* aqueous cleavage of the Hf-O bond of Hf(OH)3-OTi(OH)3 (a cluster model of doped or mixed HfO2) by H3PO4, 3 additional explicit water molecules, 1 M etchant, pathway in which the metal first binds the incoming group: LC-ωPBE-D3(BJ)/SMD//B3LYP-D4 (remark: this method missed its lab check; includes the metal's uptake of water; the metal may hold too few waters; forms with a further bridge, which can be much lower, were left out) Gibbs free energy of the product complex relative to the separated reactants at 25 °C -76.0 kJ/mol
* the aqueous equilibrium [B(OH)4]⁻ + C2H5NO2 ⇌ [B(C2H4NO2)(OH)3]⁻ + H2O, ligand, in any protonation state: glycinate: ωB97M-V/SMD//B3LYP-D4 with no outer waters (remark: not checked against measurements, and ωB97M-V/SMD's mean absolute error on binding constants is 8.1 log units) common logarithm of the reaction equilibrium constant at 25 °C 0.4, ΔG°_rxn(25 °C) -2.3 kJ/mol
* an adlayer of NO on Ni/Si-terminated NiSi(010) (axes b < a < c), 1.16 nm² cell: rev-vdW-DF2 (remark: not checked against measurements) ΔE_ads per adsorbate (mean, 0.9 nm^-2, negative = exothermic) -2.61 eV, ΔE_ads per adsorbate (mean, 3.5 nm^-2, negative = exothermic) -2.65 eV, ΔE_ads per adsorbate (mean, 4.3 nm^-2, negative = exothermic) -2.50 eV, ΔE_ads per adsorbate (mean, 5.2 nm^-2, negative = exothermic) -2.36 eV, ΔE_ads per adsorbate (mean, 6.9 nm^-2, negative = exothermic) -2.14 eV
* the gas-phase dissociative electron attachment e⁻ + GaMe2(SH) → GaMe2⁻ + SH: ωB97M-V//ωB97X-D3(BJ) (remark: not checked against measurements) thermodynamic energy threshold E_thr at 0 K 2.83 eV
* gas-phase reaction MoCl5 + cyclo[NHSiH2NHSiH2] → Mo(cyclo[NSiH2NHSiH2])Cl4 + HCl, second reactant: a molecular model of a silazane ring of two Si; surface modeled: silicon nitride: ωB97X-D3(BJ) (remark: a structure keeps a stray imaginary mode) molar activation entropy from infinitely separated reactants along the doublet reaction path at 1 bar and 298 K -184.8 J/(mol K), ΔE_ZPE (doublet TS minus separated reactants) -9.2 kJ/mol
* α-Al₂O₃(0001)-supported Rh_6 cluster (bare support), lowest-energy isomer identified, without surface reaction: rev-vdW-DF2 (remark: the same calculation in r2SCAN+rVV10 missed its lab check; the flat form isn't level) energy gain per atom on clustering of isolated adatoms (positive if clustering is favourable) 1.76 eV, detachment energy of one atom to an isolated adatom 2.24 eV, energy per atom above the bulk-metal reference 2.05 eV, per-atom atomisation energy of the adsorbed cluster into gas-phase atoms, leaving the clean slab 4.06 eV, E_frag (4 + 2 atoms, fragments adsorbed) 3.01 eV, E_frag (3 + 3 atoms, fragments adsorbed) 4.00 eV
* CH₂CH* → CH₂* + CH* step on ruthenium/silicon-terminated CsCl-type RuSi(110): harmonic transition-state theory on optB88-vdW//rev-vdW-DF2 (remark: the same calculation in rev-vdW-DF2 missed its lab check on barriers) log10 of the rate constant of the forward reaction in s⁻¹ at 200 °C -3.3, log10 of the rate constant of the forward reaction in s⁻¹ at 300 °C -0.4, log10 of the rate constant of the forward reaction in s⁻¹ at 400 °C 1.6, 300 °C reverse rate constant per site at unit coverages, log10(k/s⁻¹) 6.6
* 3R-moly disulfide (R3m), F interstitial: HSE06 hybrid DFT distance between F and its nearest neighbor S in the +1 charge state 1.55 Å
* bare W(110), reaction MoO2(acac)2 → C10H13MoO6* + H* (by C-H scission; MoO2(acac)2 = bis(acetylacetonato)dioxomolybdenum), 1.48 nm² cell: RPBE//r2SCAN+rVV10 (remark: not checked against measurements; other bonds change too) E(adsorbed products) − E(separated reactants) -2.96 eV
* [Co(H₂O)₆]²⁺ + H₂P₂O₇²⁻ = [Co(H₂P₂O₇)(H₂O)₄] + 2 H₂O (aqueous), ligand, in any protonation state: pyrophosphate: r2SCAN-D4/SMD//B3LYP-D4 with 12 explicit outer waters (remark: the same calculation in ωB97M-V/SMD missed its lab check; the method's mean absolute error on like measurements is 1.9 log units) decadic logarithm of the complexation constant at 25 °C 2.4
* Ir(001)/P4mm-BaTiO₃(001)/Ir(001) junction in short circuit, 17 cation planes thick, ending in TiO2, fcc Ir strained to fit the film, abrupt single-domain model: PBEsol with a finer k-mesh on r2SCAN+rVV10 geometries (remark: the same calculation in HSE06 missed its lab check; carriers spilled into the film in r2SCAN+rVV10, so barriers and fields reflect a pinned band edge, not the interface) Schottky barrier for electrons ΦBn (P away from the contact) 0.24 eV, φBn at the interface where P points from the film into the electrode -0.25 eV, EF − EV at the interface that the polarisation points away from 1.57 eV, φBp at the interface where P points from the film into the electrode 2.05 eV
* polar dissociation of an isolated SiF₂(NH₂) molecule to SiF₂⁺ and NH₂⁻ by electron impact: ωB97M-V//ωB97X-D3(BJ) (remark: not checked against measurements) thermodynamic energy threshold E_thr at 0 K 12.50 eV
* C₂H₂* dissociation to 2 CH* on Ir(111) pre-covered with 16.5 Si atoms/nm², in-plane cell area 1.03 nm²: rev-vdW-DF2 (remark: this method missed its lab check on clean surfaces' barriers; the surface itself rearranges; the layer rearranges into a lower form than its reference; the layer has a lower arrangement that the search missed; the layer is metastable) Ea of the reverse step, with the products adsorbed apart as the reference 3.17 eV
* the aqueous cleavage of the Si-N bond of Si(NH2)3-NHCH3 (a cluster model of SiCN) by HF with H3O⁺, 3 further explicit waters, etchant at 1 mol/L, its parts already together, associative path: LC-ωPBE-D3(BJ)/SMD//B3LYP-D4 (remark: this method missed its lab check) Gibbs free energy of the reactant complex relative to the separated reactants at 25 °C -61.0 kJ/mol, G_rel of the 1st TS (forming Si–O bond, 25 °C, zero at separated reactants) -44.3 kJ/mol, ΔG(INT1, adduct) at 25 °C relative to separated reactants -89.3 kJ/mol, ΔG(separated reactants → TS2) at 25 °C with 3 H transfers in TS2 -75.9 kJ/mol, Gibbs free energy of the second intermediate (adduct) relative to the separated reactants at 25 °C -110.4 kJ/mol, Gibbs free energy of TS3 (2 H transfers) relative to the separated reactants at 25 °C -102.8 kJ/mol
* atomic B adlayer on Co(0001), in-plane cell area 0.85 nm²: r2SCAN+rVV10//rev-vdW-DF2 (remark: not checked against measurements; the surface itself rearranges; lies above a mixture of thinner and denser layers in rev-vdW-DF2; its magnetic state may differ from rev-vdW-DF2's) mean formation energy per adsorbate at 16.5 per nm², against BH₃(g) and H₂(g) -0.98 eV, mean formation energy per adsorbate at 18.8 per nm², against BH₃(g) and H₂(g) -1.00 eV
* amorphous InGaZnO4 of low density (4.75 g/cm³), In atom (bonded to 5 O; to 6 O without the defect; 2.14 Å from the defect) at an O vacancy (charge 0; the missing O was bonded to 1 In, 2 Ga and 1 Zn; nearest metals Ga at 1.6 Å, In at 2.1 Å, Ga at 2.2 Å, Zn at 2.5 Å and Ga at 2.9 Å): LAK on r2SCAN geometries (remark: such values missed their lab check, which had only other elements; a learned potential made the glass) quadrupole coupling constant C_Q of ¹¹⁵In -171 MHz